First-principles data

With HSE06, we obtain for monoclinic Sr2Ag2Bi2Se3S3 (space group Pm, #6) a calculated band gap Eg of 1.73 eV.
Calculations on Zr2Ti4GeAs2 (space group Amm2) (at 1.5 GPa) with r2SCAN yield a unit-cell parameter a of 3.676 Å, a lattice parameter b of 12.26 Å, a c lattice constant of 7.006 Å, a ρ of 6.270 g/cc, a mean NN distance of 2.641 Å and a shortest Ti–neighbor distance in the first coordination shell of 2.499 Å.
Calculations on rhombohedral PdNi5Te6Se2 (space group R3m, #160) ((0001) biaxial strain, ε = -1%) with PBEsol yield a volume per atom of 20.4 Å³/atom.
Calculations on tetragonal BeZn4S3Se2 (space group I-4m2, #119) with PBEsol yield a volume per atom of 19.4 Å³/atom.
Calculations on PtFe6Ni7 (space group P4/mmm) with PBEsol yield an enthalpy of formation of -0.04 eV per atom.
Calculations on monoclinic C2H12F6N2Si (space group C2/c, #15) with HSE06+D3(BJ) yield a calculated band gap Eg of 9.06 eV.
With rigid-ion Morse (force field), we obtain for trigonal ordered Sn0.5Si0.5O2 (space group P312, #149) ((0001) biaxial strain, ε = +3%) an E_strain of 13.78 meV atom⁻¹ and an avg. in-plane stress (+ = tension) of 3.445 GPa.
With r2SCAN, we obtain for rhombohedral Na8SF6 (space group R-3, #148) (remark: doubtful) a hole conductivity effective mass (directional harmonic mean) of 6.629 m0.
Calculations on tetragonal Rb2MnBr4 (space group I4/mmm, #139) with LDA (remark: not the ground state) yield a total magnetic moment per atom of 0.71 Bohr magnetons per atom.
With EAM (force field), we obtain for monoclinic Ti2W5 (space group C2/m, #12) (remark: without LO-TO splitting) an ω_max(Γ) of 325 1/cm.
With MACE-MPA-0 (machine-learned potential), we obtain for ZnSnSb2 (space group I-42d) a volume per atom of 32.2 Å³/atom.
Calculations on ThCr2Si2-type BaRh2As2 (space group I4/mmm) with LDA (VWN) yield a N(E) within ~0.2 eV of EF of 0.697 states/eV per atom.
With r2SCAN, we obtain for cubic CsVCl6 (space group F-43m, #216) a Poisson's ratio (Voigt–Reuss–Hill average) of 0.342, a longitudinal acoustic velocity (polycrystalline average) of 1.978 km s⁻¹, a transverse sound velocity vt of the polycrystalline aggregate of 0.970 km s⁻¹ and a Debye temperature from elastic constants of 101.2 K.
Calculations on rhombohedral ZrTiPd2Si2 (space group R3m, #160) ((11-20) biaxial strain, ε = +2.4%) with HSE06 yield a unit-cell parameter a of 4.252 Å, a c lattice constant of 21.12 Å, a ρ of 6.286 g/cc, a mean NN distance of 2.548 Å, a shortest Si–neighbor distance in the first coordination shell of 2.523 Å and a longest Si bond length in the first coordination shell of 3.060 Å.
With PBEsol, we obtain for AlAuB4 (space group P6/mmm) (at 12 GPa) a volume per atom of 8.8 Å³/atom.
With MACE-MPA-0 (machine-learned potential), we obtain for cubic Pt3Tl7 (space group Im-3m, #229) a volume per atom of 24.9 Å³/atom.
Calculations on rhombohedral MgAlInHfO6 (space group R3, #146) with r2SCAN yield a volume per atom of 11.0 Å³/atom.
With rev-vdW-DF2, we obtain for As2SSe2 (space group R-3m) (-1.2% uniaxial strain along [11-20]) a calculated minimum direct band gap of 0.327 eV.
Calculations on tetragonal TiRh4Zn2Ge (space group P4/mmm, #123) ((001) biaxial strain, ε = -2%) with LDA yield a N(E) within ~0.2 eV of EF of 0.248 states/eV per atom.
Calculations on orthorhombic HfSe3 (space group Cmcm, #63) ((010) biaxial strain, ε = -1%) with HSE06+D3 yield a longest Hf bond length in the first coordination shell of 2.831 Å and a relative change in the (010) interplanar spacing of 0.391 %.
Calculations on trigonal Sn3S4Te2 (space group P3m1, #156) with SCAN+rVV10 yield a N(E) within ~0.2 eV of EF of 0.257 states/eV per atom.
With LDA, we obtain for RuCo3NiAg3 (space group P1) (P1 order with 40% unlike pairs) (remark: doubtful: it includes the strain energy of another functional's geometry) an enthalpy of formation of 0.36 eV per atom.
With HSEsol, we obtain for a two-dimensional (2D) nanosheet of ordered NbS1.5Te0.5 a calculated band gap Eg of 0.00 eV.
With r2SCAN, we obtain for K2Au2ZrTe4 (space group P2) (C222 order with 50% unlike pairs) a configurational energy relative to the ordered C222 structure containing 100% unlike pairs of 85.37 meV atom⁻¹.
Calculations on hexagonal W3VSe8 (space group P-6m2, #187) ((10-10) biaxial strain, ε = -0.8%) with rev-vdW-DF2 yield a volume per atom of 20.3 Å³/atom.
Calculations on tetragonal Cs3TaSe4 (space group I-42m, #121) with GAM yield an electron effective mass of 0.74 m0.
Calculations on Pt2AgNiSi4 (space group Pm) with LDA yield a N(E) within ~0.2 eV of EF of 0.325 states/eV per atom.
With rev-vdW-DF2, we obtain for tetragonal PICl6 (space group P-42_1m, #113) a 50th-percentile optical transition energy of 6.612 eV.
Calculations on tetragonal W3Ag2Ni (space group P4/mmm, #123) with HSE06 yield a calculated band gap Eg of 0.00 eV.
With AM05, we obtain for orthorhombic FeBi3O7 (space group C222_1, #20) (remark: not the ground state) a total magnetic moment per atom of 0.27 Bohr magnetons per atom.
Calculations on Nb2MoO8 (space group Cmm2) (-3.6% uniaxial strain along [010], other dimensions held) with PBEsol yield an E_strain of 20.53 meV atom⁻¹ and a uniaxial normal stress (compression negative) of -12.86 GPa.
Calculations on Sn6S2PoTe3 (space group C2/m) (+2.25% uniaxial strain along [010]) with PBEsol yield a reflectance at 589 nm of 72.29 %, a k at 589 nm of 5.538, a refractive index at 193 nm of 1.266 and a k at 193 nm of 1.937.